1. phosphosilicate glass (P/Si molar ratio 0.125, simulated as Si32P4O74), reaction Si-O + H2 → Si-H + H-O of one molecule with one Si-O bond, at one 1.63 Å bond picked for a low transition state, with the attacked Si bonded to 4 O, and the leaving O to 2 Si at an angle of 132° to the bond: rev-vdW-DF2 on r2SCAN+rVV10 geometries (remark: the same calculation in r2SCAN+rVV10 missed its lab check on reaction energies; the glass is a bond-switching model) reaction energy (from the free gas and the empty glass, negative if favourable) 0.82 eV
2. amorphous MoO3 with 4.1 OH/nm² (model of the native oxide on Mo), reaction O-H* + MoO2Br2 → O-MoOBr2(OH)*, 1.46 nm² cell: HSE06-D3(BJ)//r2SCAN+rVV10 (remark: not checked against measurements; one patch of a glass that a learned potential made) reaction energy (from the separated reactants to the adsorbed products) -0.86 eV
3. dissociation of adsorbed HCHO to adsorbed CH2 and O on Sc/Si-terminated ScSi(010) (unit cell with c < a < b): rev-vdW-DF2 (remark: not checked against measurements; the program warned about an electronic state) reaction energy (each species adsorbed separately) -0.63 eV
4. step with initial state CO* and final state C* + O* on Rh (211): rev-vdW-DF2 (remark: not checked against measurements) reaction energy (each species adsorbed separately) 0.45 eV